DFT results

The 121Sb Mössbauer spectrum of SbTi12Zn3 (space group Pmmm) was studied in r2SCAN, where its isomeric shift of Sb referred to InSb equals 2.77 mm/s, its Mössbauer quadrupole coupling of antimony equals -0.97 mm/s, its electric field gradient Vzz at Sb equals 2.20 ×10²¹ V/m² and its quadrupole asymmetry parameter for antimony equals 0.05. Within r2SCAN, Al3TiV2 (space group Cmmm) is found to have a ΔHf of -0.37 eV per atom. Within r2SCAN, CaSc3Se4 (space group Cmmm) (remark: metallic, and in good metals electrons carry most of the heat) is found to have a bulk-to-shear modulus ratio of 1.70, a longitudinal speed of sound of 5.39 km/s, a sound velocity vT (shear mode) of 3.09 km/s, a mean acoustic wave velocity of 3.44 km/s, a Debye temperature θD of 368 K and a minimum lattice contribution to the thermal conductivity of 0.83 W m-1 K-1. GaNSr2 (space group Pnma) was studied in HSE06, where its theoretical bandgap equals 0.00 eV. Within r2SCAN, ordered Mg0.5Zn1.5Al (space group C2/c) is found to have a theoretical bandgap of 0.00 eV. Within r2SCAN, GaLi4O6Rh (space group C2) is found to have a theoretical bandgap of 0.00 eV. Within r2SCAN, CsCuF6Ru (space group C2/c) is found to have a cell volume per atom of 16.0 Å³ per atom. Within r2SCAN, HfNbTi3 (space group P-1) is found to have an electric field gradient Vzz at Hf of 7.77 ×10²¹ V/m², a quadrupole asymmetry parameter for hafnium of 0.42, an unsigned quadrupole coupling constant (QCC) of Hf of 633 MHz, a highest Hf NQR frequency of 133 MHz, an electric field gradient Vzz at Nb of -4.07 ×10²¹ V/m² and a quadrupole asymmetry parameter for niobium of 0.60.